Calculations on AgCuZnSiSe4 (I-4) with GW (G₀W₀@HSE06) yield a computed electronic band gap of 2.0 eV.
Calculations on RhSn2 (I4/mcm) (-1% biaxial strain in the (001) plane) with DFT (PBEsol) yield an electronic density of states near the Fermi level (within about 0.2 eV) of 0.401 states/eV per atom, an energy difference ΔE with respect to the unstrained lattice of 2.942 meV/atom and a mean in-plane stress σ∥ (positive = tensile) of -2.455 GPa.
Calculations on RuCo3Al4 (P4/mmm) with MACE-MPA-0 (machine-learned potential) yield an atomic volume of 12 Å^3/atom.
Calculations on ScInZr4N6 (C2/m) with HISS yield a computed electronic band gap of 0.0 eV.
Calculations on In3Au4Zn (P4/mmm) with DFT (PBEsol) yield an atomic volume of 19 Å^3/atom.
Calculations on CaRu2P2 (I4/mmm) (on the lattice of YbRu2P2) with DFT (PBEsol) yield an electronic density of states near the Fermi level (within about 0.2 eV) of 0.289 states/eV per atom.
With HSE06 hybrid DFT, we obtain for In2BN2As (P3m1) (remark: doubtful: it includes the strain energy of another functional's geometry) a ΔEf of 0.2 eV per atom.
With vdW-DF-cx, we obtain for AgBa2ReO6 (Fm-3m) a computed minimum direct band gap of 0.944 eV.
Calculations on TaO2F (Imma) with HSE12s yield a computed minimum direct band gap of 4.351 eV. In experiments on TaO2F (Pm-3m), the optical gap is 4.1 eV (powder, diffuse reflectance).
With DFT (PBEsol), we obtain for Cs3TeO3F3 (R3) (remark: doubtful) a directionally averaged hole effective mass (harmonic mean) of 9.239 m_0.
Calculations on Al2SbAs (P4/mmm) (-1.2% uniaxial strain along [110]) with HSE06 hybrid DFT yield an electronic density of states near the Fermi level (within about 0.2 eV) of 0.378 states/eV per atom, an energy difference ΔE with respect to the unstrained lattice of 1.407 meV/atom and a uniaxial normal stress (compression negative) of -1.986 GPa.
With DD-r²SCANH, we obtain for scheelite CaWO4 (+0.75% shear strain between [001] and [110]) (remark: doubtful: the cell may not be fully relaxed) a computed minimum direct band gap of 7.022 eV.
With SOGGA11, we obtain for Hg2ZnSeTe2 (Imm2) a ΔEf of -0.3 eV per atom.
With CAM-B3LYP, we obtain for InGa3NP2As (Pmm2) (+3% biaxial strain in the (001) plane, other dimensions held) a computed electronic band gap of 3.0 eV.
With DFT (PBEsol), we obtain for AgScTe2 (P-4m2) (remark: without LO-TO splitting) a highest optical phonon frequency at Γ of 232 cm^-1.
Calculations on η-AuSn4 (Ccce) (-0.8% uniaxial strain along [001]) with r2SCAN meta-GGA yield an electronic density of states near the Fermi level (within about 0.2 eV) of 0.406 states/eV per atom, an energy difference ΔE with respect to the unstrained lattice of 0.464 meV/atom and a uniaxial normal stress (compression negative) of -0.623 GPa.
Calculations on YAsO4 (I41/a) (on the lattice of ScAsO4) with evGW@r²SCAN yield a computed minimum direct band gap of 8.649 eV.
With DFT (PBEsol), we obtain for Sc2In2S (R-3m) (-1% uniaxial strain along [11-20]) an atomic volume of 22 Å^3/atom.
Calculations on Nb4Co3Ir (I4/mmm) (-4.5% uniaxial strain along [110], other dimensions held) with HSE06 hybrid DFT yield a computed electronic band gap of 0.0 eV.
Calculations on Ta6C5 (C2/m) with DFT-LDA (remark: doubtful: it includes the strain energy of another functional's geometry) yield a ΔEf of -0.7 eV per atom.
With MACE-MPA-0 (machine-learned potential), we obtain for Y3ZnCd2In6 (C2/m) a transverse sound velocity vt of the polycrystalline aggregate of 2.163 km s⁻¹ and an elastic-constant Debye temperature TD of 247.3 K.
Calculations on LaScNi2Sn2 (P-3m1) with MACE-MPA-0 (machine-learned potential) yield a lowest Γ-point phonon frequency excluding acoustic modes (imaginary reported as negative) of 59.90 cm^-1.
Calculations on MgPb3SnS5 (R3m) with PET-OMAD-S (machine-learned potential) yield a K0 of 58 GPa.
With r2SCAN meta-GGA, we obtain for MgLu2IrO6 (R-3) a ΔEf of -2.7 eV per atom.